Simulation summary

[scalar-relativistic r2SCAN] an isolated pair of neutral Li and Zn atoms, lowest electronic state found, spin-unrestricted: expectation value of S² (0.7 Å apart) = 0.76, expectation value of S² (0.8 Å apart) = 0.76, expectation value of S² (0.9 Å apart) = 0.76, expectation value of S² (1 Å apart) = 0.76, expectation value of S² (1.1 Å apart) = 0.76, expectation value of S² (1.2 Å apart) = 0.76
[scalar-relativistic r2SCAN] two-atom system of uncharged Si and S in free space, lowest state identified, spin-unrestricted SCF: expectation value of S² (0.125 Å apart) = 0.00, expectation value of S² (0.15 Å apart) = 0.00, expectation value of S² (0.2 Å apart) = 0.00, expectation value of S² (0.25 Å apart) = 0.00, expectation value of S² (0.3 Å apart) = 2.01, expectation value of S² (0.35 Å apart) = 2.01
[scalar-relativistic r2SCAN] two-atom system of uncharged Mg and Fe in free space, lowest state identified, spin-unrestricted SCF: expectation value of S² (1.6 Å apart) = 6.08, expectation value of S² (1.8 Å apart) = 6.12, expectation value of S² (2 Å apart) = 6.16, expectation value of S² (2.2 Å apart) = 6.20, expectation value of S² (2.4 Å apart) = 6.22
[scalar-relativistic r2SCAN] two-atom system of uncharged Br and Bi in free space, lowest state identified, spin-unrestricted SCF: expectation value of S² (2.4 Å apart) = 2.01
[scalar-relativistic r2SCAN] two-atom system of uncharged F and Cd in free space, lowest state identified, spin-unrestricted SCF: expectation value of S² (0.5 Å apart) = 0.76, expectation value of S² (0.6 Å apart) = 0.75, expectation value of S² (0.7 Å apart) = 0.76, expectation value of S² (0.8 Å apart) = 0.76, expectation value of S² (0.9 Å apart) = 0.76, expectation value of S² (1 Å apart) = 0.75
[scalar-relativistic r2SCAN] two-atom system of uncharged Lu and W in free space, lowest state identified, spin-unrestricted SCF: expectation value of S² (0.9 Å apart) = 0.75, expectation value of S² (1 Å apart) = 0.75, expectation value of S² (1.1 Å apart) = 0.75, expectation value of S² (1.2 Å apart) = 0.76, expectation value of S² (1.3 Å apart) = 0.76, expectation value of S² (1.4 Å apart) = 0.76
[scalar-relativistic r2SCAN] two-atom system of uncharged Mn and Tl in free space, lowest state identified, spin-unrestricted SCF: expectation value of S² (0.7 Å apart) = 0.00, expectation value of S² (0.8 Å apart) = 0.00, expectation value of S² (0.9 Å apart) = 0.00, expectation value of S² (1 Å apart) = 0.85, expectation value of S² (1.1 Å apart) = 6.01, expectation value of S² (1.2 Å apart) = 12.01
[scalar-relativistic r2SCAN] two-atom system of uncharged Cl and Zn in free space, lowest state identified, spin-unrestricted SCF: expectation value of S² (0.5 Å apart) = 0.76, expectation value of S² (0.6 Å apart) = 0.75, expectation value of S² (0.7 Å apart) = 0.75, expectation value of S² (0.8 Å apart) = 0.75, expectation value of S² (0.9 Å apart) = 0.75, expectation value of S² (1 Å apart) = 0.75
[scalar-relativistic r2SCAN] two-atom system of uncharged Ca and Cd in free space, lowest state identified, spin-unrestricted SCF: expectation value of S² (0.6 Å apart) = 2.10, expectation value of S² (0.7 Å apart) = 2.01, expectation value of S² (0.8 Å apart) = 2.02, expectation value of S² (0.9 Å apart) = 2.02, expectation value of S² (1 Å apart) = 2.02, expectation value of S² (1.1 Å apart) = 2.02
[scalar-relativistic r2SCAN] two-atom system of uncharged Si and Sr in free space, lowest state identified, spin-unrestricted SCF: expectation value of S² (1.1 Å apart) = 0.00, expectation value of S² (1.2 Å apart) = 0.00, expectation value of S² (1.3 Å apart) = 0.00, expectation value of S² (1.4 Å apart) = 0.00, expectation value of S² (1.5 Å apart) = 0.00, expectation value of S² (1.6 Å apart) = 0.00
[scalar-relativistic r2SCAN] an isolated pair of neutral N and Nb atoms, lowest electronic state found, spin-unrestricted: expectation value of S² (0.45 Å apart) = 2.00, expectation value of S² (0.5 Å apart) = 2.00, expectation value of S² (0.6 Å apart) = 2.00, expectation value of S² (0.7 Å apart) = 2.00, expectation value of S² (0.8 Å apart) = 1.01, expectation value of S² (0.9 Å apart) = 1.00
[scalar-relativistic r2SCAN] two-atom system of uncharged Cu and Mo in free space, lowest state identified, spin-unrestricted SCF: expectation value of S² (1.3 Å apart) = 3.76, expectation value of S² (1.4 Å apart) = 8.76, expectation value of S² (1.5 Å apart) = 8.77, expectation value of S² (1.6 Å apart) = 8.78, expectation value of S² (1.8 Å apart) = 8.80, expectation value of S² (2 Å apart) = 8.82
[scalar-relativistic r2SCAN] an isolated pair of neutral Pd and Sb atoms, lowest electronic state found, spin-unrestricted: expectation value of S² (1.4 Å apart) = 3.76, expectation value of S² (1.5 Å apart) = 3.76, expectation value of S² (1.6 Å apart) = 3.76, expectation value of S² (1.8 Å apart) = 0.76, expectation value of S² (2 Å apart) = 0.76, expectation value of S² (2.2 Å apart) = 3.76
[scalar-relativistic r2SCAN] two-atom system of uncharged As and Ag in free space, lowest state identified, spin-unrestricted SCF: expectation value of S² (1.4 Å apart) = 2.01, expectation value of S² (1.5 Å apart) = 2.01, expectation value of S² (1.6 Å apart) = 2.01, expectation value of S² (1.8 Å apart) = 2.01, expectation value of S² (2 Å apart) = 2.01, expectation value of S² (2.2 Å apart) = 2.01
[scalar-relativistic r2SCAN] two-atom system of uncharged Ne and Cr in free space, lowest state identified, spin-unrestricted SCF: expectation value of S² (0.9 Å apart) = 0.00, expectation value of S² (1 Å apart) = 6.04, expectation value of S² (1.1 Å apart) = 6.05, expectation value of S² (1.2 Å apart) = 6.05, expectation value of S² (1.3 Å apart) = 6.07, expectation value of S² (1.4 Å apart) = 6.12
[scalar-relativistic r2SCAN] two-atom system of uncharged Rb and Os in free space, lowest state identified, spin-unrestricted SCF: expectation value of S² (0.8 Å apart) = 0.75, expectation value of S² (0.9 Å apart) = 0.75, expectation value of S² (1 Å apart) = 0.75, expectation value of S² (1.1 Å apart) = 0.75, expectation value of S² (1.2 Å apart) = 0.75, expectation value of S² (1.3 Å apart) = 0.76
[scalar-relativistic r2SCAN] two-atom system of uncharged Fe and Br in free space, lowest state identified, spin-unrestricted SCF: expectation value of S² (0.6 Å apart) = 0.76, expectation value of S² (0.7 Å apart) = 0.76, expectation value of S² (0.8 Å apart) = 0.76, expectation value of S² (0.9 Å apart) = 0.76, expectation value of S² (1 Å apart) = 3.75, expectation value of S² (1.1 Å apart) = 3.75
[scalar-relativistic r2SCAN] two-atom system of uncharged Ge and In in free space, lowest state identified, spin-unrestricted SCF: expectation value of S² (2.4 Å apart) = 3.76
[scalar-relativistic r2SCAN] an isolated pair of neutral Nb and La atoms, lowest electronic state found, spin-unrestricted: expectation value of S² (0.8 Å apart) = 0.00, expectation value of S² (0.9 Å apart) = 0.00, expectation value of S² (1 Å apart) = 0.00, expectation value of S² (1.1 Å apart) = 0.00, expectation value of S² (1.2 Å apart) = 2.01, expectation value of S² (1.3 Å apart) = 2.01
[scalar-relativistic r2SCAN] two-atom system of uncharged Ar and In in free space, lowest state identified, spin-unrestricted SCF: expectation value of S² (0.25 Å apart) = 0.75, expectation value of S² (0.3 Å apart) = 0.75, expectation value of S² (0.35 Å apart) = 0.76, expectation value of S² (0.4 Å apart) = 0.75, expectation value of S² (0.45 Å apart) = 3.76, expectation value of S² (0.5 Å apart) = 3.76
[scalar-relativistic r2SCAN] an isolated pair of neutral Sc and Fe atoms, lowest electronic state found, spin-unrestricted: expectation value of S² (1.1 Å apart) = 0.75, expectation value of S² (1.2 Å apart) = 0.75, expectation value of S² (1.3 Å apart) = 0.75, expectation value of S² (1.4 Å apart) = 0.75, expectation value of S² (1.5 Å apart) = 0.76, expectation value of S² (1.6 Å apart) = 1.01
[scalar-relativistic r2SCAN] two-atom system of uncharged Be and Ti in free space, lowest state identified, spin-unrestricted SCF: expectation value of S² (0.7 Å apart) = 0.00, expectation value of S² (0.8 Å apart) = 0.00, expectation value of S² (0.9 Å apart) = 0.00, expectation value of S² (1 Å apart) = 0.00, expectation value of S² (1.1 Å apart) = 0.00, expectation value of S² (1.2 Å apart) = 0.00
[scalar-relativistic r2SCAN] two-atom system of uncharged Zr and Mo in free space, lowest state identified, spin-unrestricted SCF: expectation value of S² (0.3 Å apart) = 0.00, expectation value of S² (0.35 Å apart) = 2.01, expectation value of S² (0.4 Å apart) = 1.00, expectation value of S² (0.45 Å apart) = 0.67, expectation value of S² (0.5 Å apart) = 0.64, expectation value of S² (0.6 Å apart) = 0.00
[scalar-relativistic r2SCAN] two-atom system of uncharged Na and Zr in free space, lowest state identified, spin-unrestricted SCF: expectation value of S² (1.8 Å apart) = 3.85, expectation value of S² (2 Å apart) = 3.86, expectation value of S² (2.2 Å apart) = 3.88, expectation value of S² (2.4 Å apart) = 3.91, expectation value of S² (2.6 Å apart) = 3.97, expectation value of S² (2.8 Å apart) = 4.04